DFT results

Task: estimate the BEEF-vdW on rescaled rev-vdW-DF2 geometries result for Hf-doped Rh(100) (one substitutional dopant, site 1.8 Å below the surface) (remark: the same calculation in rev-vdW-DF2 missed its lab check on pure metals).
Answer: E_f(Hf_Rh) with respect to solid Hf and Rh -2.79 eV and impurity segregation energy, E(this site) − E(same site type 3.7 Å deep) -0.45 eV

Task: estimate the DD-PBE0 on HSE06 geometries result for Al-site Si in corundum (Al2O3) (charge 0, spin 1/2, about C3 symmetry, nucleus: O with 3 Al at 1.80 to 1.92 Å, 2.32 Å from the atom with the most spin, mean of 3 alike) (remark: this charge is never the stable one).
Answer: isotropic hyperfine interaction with the oxygen-17 nucleus -103 MHz, anisotropic ¹⁷O hyperfine coupling constant b (A∥ = a + 2b) -12.5 MHz, ¹⁷O quadrupolar coupling constant CQ 2.45 MHz and net unpaired spin inside the atomic Voronoi polyhedron 0.089 electrons

Q: What does DFT-PBEsol give for a 5-atom rhenium nucleus on the surface of monolayer WSe2 (lowest form found, unreacted with the surface) (remark: the same calculation in r2SCAN+rVV10 missed its lab check; rests on an intact structure that is metastable against reacting with the surface)?
A: The per-atom dissociation energy of the supported cluster into isolated adatoms is 3.55 eV, the single-atom removal energy, referenced to an isolated adatom on the surface is 5.07 eV and the ΔE of fission into supported clusters of size 3 and 2 is 5.89 eV.

Task: estimate the rev-vdW-DF2//r²SCAN+rVV10 result for the etch step *NbO + *F → NbOF(g) (the Nb is an adatom, and takes F from the terrace) on Nb(110) with a terrace F density of 3.3 per nm² (1.23 nm² cell) (remark: not checked against measurements; its electronic state is in doubt).
Answer: forward activation energy 0.50 eV

Q: What does HSE06 on r²SCAN geometries give for an In atom (bonded to 5 O; to 6 O without the defect; 3.30 Å from the defect) at interstitial H (charge -1; as a hydroxyl; nearest metals Ga at 2.5 Å, In at 2.7 Å, In at 2.9 Å, In at 2.9 Å and Zn at 3.0 Å) in amorphous InGaZnO4 (remark: such values missed their lab check, which had only other elements; a learned potential made the glass; it may ionize in a larger cell; metals trap two of the electrons, and in HSE06 such forms are almost never as stable as charge +1; includes a lasting rearrangement of the glass)?
A: The ¹¹⁵In quadrupolar coupling constant C_Q is -83 MHz.

Task: estimate the RPBE result for H diffusion in bulk hcp Ru (remark: the same calculation in r2SCAN missed its lab check).
Answer: migration barrier of the interstitial H 0.49 eV

Q: What does DD-r²SCAN give for the complex formed by interstitial H and Ga-site Li in beta-Ga2O3 (No. 12) (in its lowest form at each charge) (remark: the supercell may bias an open shell's anisotropy; not checked against measurements)?
A: The lowest eigenvalue of the elastic dipole tensor in charge state 0 (positive for lattice expansion) is -1.5 eV, the P2 (q = 0), elastic dipole tensor eigenvalue with P1 ≤ P2 ≤ P3 (positive for expansion) is 2.2 eV and the largest eigenvalue of the defect force-dipole tensor at charge 0 (positive when the defect expands the lattice) is 6.9 eV.

Task: estimate the HSE06 ΔSCF on r²SCAN+rVV10 geometries result for a Cl atom (bonded to Si of the surface) of reacted HfCl4 (split into Cl3Hf (on Si) and Cl (on Si)) on bare Si(111), with adatoms and rest atoms (2×2) (coverage 0.65 per nm²) (remark: its lab check passed, but had no case like this; the real surface's full reconstruction is left out; other products may be lower).
Answer: Cl 2p3/2 core-electron binding energy (CEBE) from the adsorbate-free substrate's vacuum level on a scale anchored to one measured line 203.85 eV

Task: estimate the DFT-r2SCAN result for V_N defect in the interface region of Si3N4 on Si(111) (2.2 Å into the amorphous Si3N4 from interface 2, at a site bonded to 3 Si) (remark: one site in one model; the same calculation in HSE06 missed its lab check).
Answer: effective electron correlation energy, U_eff, of the defect in charge state 0 -1.27 eV

Q: What does PBE0-D3(BJ)/SMD//B3LYP-D4 give for the aqueous oxidation of the Ge-H bond of GeH2(GeH3)-H (a cluster model of germanium) by peracetic acid (3 further explicit waters, etchant at 1 mol/L, one-step oxidation) (remark: this method missed its lab check; B3LYP-D4 and ωB97M-V disagree, so the saddle may be misplaced; ωB97M-V's barriers for Ge and SiGe are far above those from measured etch rates)?
A: The effective activation Gibbs energy at 25 °C (maximum rise above the lowest preceding minimum, reactants included) is 100.4 kJ mol⁻¹ and the log10(k_Eyring/s⁻¹) per bond at 25 °C with 1 mol/L etchant is -4.8.

Q: What does ωB97M-V//ωB97X-D3(BJ) give for gaseous GaMe(OMe) (name: methoxo(methyl)gallium)?
A: The Ga 4s AO contribution to the excess-electron MO (optimized anion) is 32 %, the Ga 4p AO contribution to the excess-electron MO (optimized anion) is 28 %, the C 2p AO contribution to the excess-electron MO (optimized anion) is 18 %, the O 2p AO contribution to the excess-electron MO (optimized anion) is 7 %, the proportion of the added electron's orbital lying outside the occupied shells of the free atoms at the optimized anion geometry is 7 % and the RMS radius of the excess-electron orbital in the relaxed anion is 2.1 Å.

Task: estimate the transition-state theory on optB88-vdW//r²SCAN+rVV10 result for SiH4 adsorbed on amorphous Si2N2O with 1.7 NH2, 3.4 OH and 3.4 NH per nm² (1.18 nm² cell) (remark: not checked against measurements; one patch of a glass that a learned potential made; the slab has a lower form).
Answer: Arrhenius activation energy of molecular desorption at 250 °C 0.23 eV, common logarithm of k_des in s⁻¹ for the molecularly adsorbed species leaving intact at 150 °C 11.6, common logarithm of k_des in s⁻¹ for the molecularly adsorbed species leaving intact at 250 °C 12.1, common logarithm of k_des in s⁻¹ for the molecularly adsorbed species leaving intact at 350 °C 12.4 and common logarithm of k_des in s⁻¹ for the molecularly adsorbed species leaving intact at 450 °C 12.7